DFT results

With r2SCANh, we obtain for Zn16ReP7N24 (space group P1) (no spin) a crystallographic density D_x of 5.80 g/cc.
Calculations on CrGe12Na3Te16 (space group R3m) with DFT-r2SCAN yield a crystallographic density D_x of 5.52 g/cc, a formation energy with respect to competing phases of 61 meV per atom, a cohesive energy E_c of 3.01 eV per atom and a Fermi-level density of states of 0.20 per eV per atom.
With r2SCAN+rVV10, we obtain for AlLiMg2Se3Te (space group P-3m1) a crystallographic density D_x of 4.05 g/cc, a formation energy with respect to competing phases of 46 meV per atom and a cohesive energy E_c of 3.66 eV per atom.
With DFT-r2SCAN, we obtain for Al2BMn (space group Pmmm) a crystallographic density D_x of 4.21 g/cc, a formation energy with respect to competing phases of 49 meV per atom, a cohesive energy E_c of 4.35 eV per atom and a Fermi-level density of states of 0.40 per eV per atom.
Calculations on Cr2KTe4 (space group Pmmn) with r2SCAN+rVV10 yield a crystallographic density D_x of 4.93 g/cc, a formation energy with respect to competing phases of -5 meV per atom, a cohesive energy E_c of 3.27 eV per atom and a Fermi-level density of states of 0.23 per eV per atom.
Calculations on Nd2O12Pa3Pm (space group Fddd) with DFT-r2SCAN yield a crystallographic density D_x of 8.95 g/cc and a formation energy with respect to competing phases of 22 meV per atom.
With DFT-r2SCAN, we obtain for BiC3Hf4Zn (space group P21/m) a crystallographic density D_x of 11.82 g/cc, a formation energy with respect to competing phases of 0 meV per atom, a cohesive energy E_c of 6.62 eV per atom and a Fermi-level density of states of 0.20 per eV per atom.
With DFT-r2SCAN, we obtain for Fe3Ir13 (space group Amm2) a crystallographic density D_x of 19.90 g/cc, a formation energy with respect to competing phases of 29 meV per atom, a cohesive energy E_c of 6.73 eV per atom and a Fermi-level density of states of 0.80 per eV per atom.
With r2SCANh, we obtain for O20SiV7 (space group P1) a crystallographic density D_x of 3.05 g/cc and a formation energy with respect to competing phases of 87 meV per atom.
With r2SCAN+U, we obtain for Ba4F2Fe3GaLa2O12 (space group P4mm) a crystallographic density D_x of 6.33 g/cc and a formation energy with respect to competing phases of 14 meV per atom.
With DFT-r2SCAN, we obtain for GeO6PtSr2 (space group Fm-3m) a crystallographic density D_x of 7.60 g/cc, a formation energy with respect to competing phases of 131 meV per atom, a cohesive energy E_c of 4.99 eV per atom and a Fermi-level density of states of 0.12 per eV per atom.
Calculations on HfMo9N6W2 (space group Imm2) with DFT-r2SCAN yield a crystallographic density D_x of 11.30 g/cc, a formation energy with respect to competing phases of 151 meV per atom, a cohesive energy E_c of 6.05 eV per atom and a Fermi-level density of states of 0.46 per eV per atom.
Calculations on CoO6Sr2U (space group P21/c) with r2SCAN+U yield a crystallographic density D_x of 6.82 g/cc and a formation energy with respect to competing phases of 12 meV per atom.
Calculations on AlCuY (space group P-62m) with DFT-r2SCAN yield a crystallographic density D_x of 5.22 g/cc, a formation energy with respect to competing phases of -49 meV per atom, a cohesive energy E_c of 4.36 eV per atom and a Fermi-level density of states of 0.60 per eV per atom.
With DFT-r2SCAN, we obtain for ScCo2P2 (space group I4/mmm) a crystallographic density D_x of 5.89 g/cc, a formation energy with respect to competing phases of 9 meV per atom, a cohesive energy E_c of 5.03 eV per atom and a Fermi-level density of states of 0.33 per eV per atom.
Calculations on Al6As4S2Se2Zn (space group I-4m2) with r2SCAN+rVV10 yield a crystallographic density D_x of 3.64 g/cc and a cohesive energy E_c of 4.00 eV per atom.